NiAl in Pm-3m, dissolved Bi, rich limits set by the pure elements or spontaneous vacancies, ignoring other compounds; r2SCAN (remark: this method missed its lab check; may not be converged with the cell's size; this route is in doubt); equilibrium activation energy of diffusion by Ni vacancies, from its most stable site (Ni-rich) 6.04 eV; equilibrium activation energy of diffusion by Ni vacancies, from its most stable site (Al-rich) 2.87 eV
the aqueous cleavage of the B-O bond of B(OH)F-OSi(OH)3 (a cluster model of borosilicate glass) by H3PO4 with H3O⁺, 3 further explicit waters, etchant at 1 mol/L, its parts already together, associative path; ωB97M-V/C-PCM//B3LYP-D4 (remark: this method missed its lab check); Gibbs energy barrier at 25 °C (largest rise from the reactants or any minimum reached first) 53.7 kJ/mol; log10 of the Eyring rate per bond in s⁻¹ (25 °C, 1 mol/L of preassociated etchant) 3.4
V_Ga near the interface of pseudomorphic In0.5Ga0.5As on InP(001), 8.1 Å from interface 1 on the In0.5Ga0.5As side, site with 4 As neighbors; HSE06 (remark: one site in one model; a metastable level; the defect moves or rebonds away from this site; this method missed its lab check); transition level above valence band of In0.5Ga0.5As (+3/+2) 0.15 eV; transition level below conduction band of In0.5Ga0.5As (+3/+2) 0.36 eV; transition level above valence band of InP (+3/+2) 0.62 eV; transition level below conduction band of InP (+3/+2) 0.70 eV
c-elemental silicon, complex formed by an interstitial O atom and an interstitial N atom (O_i–N_i), total magnetic moment 0 μB for q = +1 and 1 μB for q = 0; HSE06 (remark: one charge is never the lowest (negative U); such values missed their lab check); relaxation energy (charge +1, from the geometry of charge 0) 0.80 eV